Simulation summary

## kyanite (Al2SiO5), point defect Ru_Al (site 1 of 4), 1/8 substitution
PBEsol results
calculated gap between the highest occupied and lowest unoccupied levels: 0.156 eV

## hexagonal Ti3Sn, point defect Pt_Sn, 1/6 substitution
r2SCAN results
energy of substitution: -0.43 eV

## CaAl2Te4, (100)-oriented film, slab thickness of about 12 Å, indexed in the ordered cell, Te atoms nearest the surface replaced with Se
HSE06 results
calculated E_gap: 2.61 eV

## V5Pd7(110) slab in C2/m, film thickness 10.3 Å
optPBE-vdW results
work function φ: 4.86 eV

## Sr3Au4Al2 in C2/m
M06-SX results
DOS near EF (about ±0.4 eV): 0.394 states/eV per atom

## SnSi5Ge8 in Cm
MACE-MPA-0 (machine-learned potential) results
K0: 72 GPa

## CaPtPdIn in F-43m
HSE06 results
DOS near EF (about ±0.4 eV): 0.382 states/eV per atom

## Pd4NiCuSn2 in Pmmm, point defect Pd_Sn^{0}, cell size N_atoms = 32
HSE06 results
DOS near EF (about ±0.4 eV): 0.262 states/eV per atom

## Ca3Ga2Ge2 in Immm
HSE06 results
DOS near EF (about ±0.4 eV): 0.217 states/eV per atom

## BaZn2AlSn(100) slab in I4mm, film thickness 9.2 Å
HSE12+SOC results
calculated E_gap: 0.00 eV

## Hf2Pt2S3Se5 in P3m1, Ta substituting for Hf (site 2 of 2), 1 in 8
vdW-DF-C09 results
remark: doubtful: it includes the strain energy of another functional's geometry
energy of substitution: 2.02 eV

## Sc6FeSe2(10-10) slab in P-62m, film thickness 12.7 Å
r2SCAN results
work function φ: 3.11 eV

## NbPd in C2/m
LDA results
DOS near EF (about ±0.2 eV): 0.806 states/eV per atom
mean magnitude of the group velocity on the Fermi surface: 3.982 10⁵ m/s

## Mg2CdHg4Te7 in R3m, point defect V_Te^{0} (site 3 of 7), relative to the pure elements, supercell of 42 atoms
r²SCAN+SOC results
remark: doubtful: it includes the strain energy of another functional's geometry
defect formation energy: 1.39 eV

## HfSbTe in C2/m, point defect V_Hf^{0}, cell size N_atoms = 30
HSE06 results
DOS near EF (about ±0.4 eV): 0.262 states/eV per atom

## K4AgAuBr10 in P4mm
B3PW91 results
remark: doubtful: it includes the strain energy of another functional's geometry
formation energy referenced to the I4mm phases of K2AgBr5 and K2AuBr5: 0.251 meV/atom

## PuNi5 in P6/mmm, point defect Au_Ni (6-fold site), 1/30 substitution
r2SCAN results
DOS near EF (about ±0.4 eV): 1.232 states/eV per atom
spin polarisation in the vicinity of the Fermi level: 5.69 %
total spin magnetic moment of the cell: 36.95 Bohr magnetons
max. atomic spin moment ms: 4.420 Bohr magnetons

## CdTe in C2
HSE06 results
calculated E_gap: 0.98 eV
experimental value: CdTe (phase not stated): band gap 1.5 eV (rounded value)

## HfTa4Si3 in I4/mcm, (101) surface, 6.8 Å film
r²SCAN+SOC results
remark: doubtful: it includes the strain energy of another functional's geometry
γ_surf: 2.11 J/m²

## SrPO3F in P21/c, (001) surface, 6.9 Å film
HSE06 results
calculated E_gap: 6.59 eV

## In2Al2PSb3 in Cm
PBEsol results
G_VRH: 27.10 GPa
Young's modulus (Voigt–Reuss–Hill average): 69.44 GPa
ν (Hill average): 0.281
empirically predicted hardness HV: 4.091 GPa
polycrystalline P-wave velocity: 4.303 km s⁻¹

## Zn3GaO4 in I-42m
r²SCAN+D4 results
DOS near EF (about ±0.4 eV): 0.099 states/eV per atom

## ScMnFe2C in P4/mmm
r2SCAN results
DOS near EF (about ±0.4 eV): 0.848 states/eV per atom
spin polarisation in the vicinity of the Fermi level: -34.55 %
max. atomic spin moment ms: 2.285 Bohr magnetons

## ZnAl2O4 spinel, point defect Zr_Zn, 1/8 substitution
PBEsol+SOC results
remark: doubtful: the moment doesn't fit the electron count, so bands are partly filled on this k-mesh
total spin magnetic moment of the cell: 1.478 Bohr magnetons
max. atomic spin moment ms: 1.024 Bohr magnetons
largest orbital moment magnitude on any atom: 0.070 Bohr magnetons